Computed values

Ge$_2$Bi$_2$Se$_5$, bromine-for-selenium substitution (next to 3 Bi) in a sheet, 5% Br
functional: DFT-r2SCAN
remark: doubtful: the cells may differ in a second way, such as a distortion that only some of them made, so their differences needn't come from the stated change
work function: 4.23 eV

Ti-Al-Sn compound Ti$_6$AlSn (P$\bar{3}$m1, no. 164)
functional: DFT-HSE06
density of states within about 0.4 eV of the Fermi level: 0.609 states/eV per atom

ytterbium silver selenide YbAgSe$_2$ (P2$_1$2$_1$2$_1$, no. 19)
functional: GAM
density of states within about 0.4 eV of the Fermi level: 0.000 states/eV per atom

YAgSSe (P2$_1$, no. 4)
functional: DFT (LDA)
remark: doubtful: it includes the strain energy of another functional's geometry
formation energy: -1.32 eV per atom

copper manganese zirconium sulfide CuMnZrS$_4$ (Imma, no. 74), neutral copper on the zirconium site, 28-atom cell
functional: GAM
density of states within about 0.4 eV of the Fermi level: 0.414 states/eV per atom
spin polarisation near the Fermi level: 63.76 %
net spin moment of the cell: 13.03 μB
largest spin moment on one atom: 3.931 μB

calcium palladium silicide Ca$_2$Pd$_2$Si (Fdd2, no. 43), hafnium-for-calcium substitution, 1 in 12
functional: DFT-HSE06
substitution energy: 1.61 eV

Yb-Cu-Bi compound YbCuBi (P6$_3$mc, no. 186), (10$\bar{1}$0)-oriented surface, 15.9 Å film
functional: DFT-HSE06
density of states within about 0.2 eV of the Fermi level: 0.107 states/eV per atom

TaTiRh2Cu8 (P-4m2)
functional: PET-OMat-S (machine-learned potential)
energy of mixing from TaRhCu4 and TiRhCu4 in the F-43m structure: -1.458 meV/atom

Mn-Fe-Co compound Mn$_5$FeCo$_6$ (Cmmm, no. 65)
functional: DFT-PBEsol
formation energy: 0.02 eV per atom

InS (Pnnm), Bi substituting for S, 1 in 16
functional: DFT-PBEsol
remark: doubtful: it relaxed to a cell whose proportions differ from the given one's by over 8%
calculated widest gap near the Fermi level: 0.593 eV
calculated gap between filled and empty levels: 0.000 eV
experimental value: undoped InS (orthorhombic, Pnnm): band gap 1.9 eV

cesium thallium telluride CsTlTe (P3m1, no. 156)
functional: DFT-PBEsol
electron effective mass: 0.89 electron masses

calcium rhodium nickel silicide CaRhNiSi$_2$ (I$\bar{4}$m2, no. 119), neutral silicon vacancy, 25-atom cell, from the pure elements
functional: DFT-PBEsol
formation energy: 2.84 eV

scandium gallium nitride ScGaN$_2$ (C2/m, no. 12)
functional: DFT-r2SCAN
volume: 10.5 Å³ per atom

vanadium platinum silicide V$_2$PtSi$_2$ (P4/mbm, no. 127)
functional: SevenNet-l3i5 (machine-learned potential)
volume: 13.7 Å³ per atom

ordered In₀.₂₅Ga₀.₂₅Al₀.₅P (Pmm2), In_Ga[0] defect, 64-atom cell, μ_i = μ_i(pure element)
functional: MACE-MPA-0 (machine-learned potential)
formation energy: 0.45 eV

titanium vanadium telluride Ti$_3$VTe$_8$ (R$\bar{3}$m, no. 166), neutral interstitial nitrogen atom, 24-atom cell, from the pure elements
functional: DFT-r2SCAN
remark: doubtful: it includes the strain energy of another functional's geometry
formation energy: 0.54 eV